Simulation summary

crystal & space group & system & theory & remark & net spin on the atom (in its Voronoi cell) [electrons] \\
\hline
monoclinic HfO2 & P21/c & Sc on Hf's site next to Si on Hf's site, charge 0, spin 1/2, about C1 symmetry, nucleus: Sc with 6 O at 2.05 to 2.27 Å, part of the defect, 3.04 Å from the atom with the most spin & r²SCAN on HSE06 geometries & a lower, rearranged state exists & 0.002 \\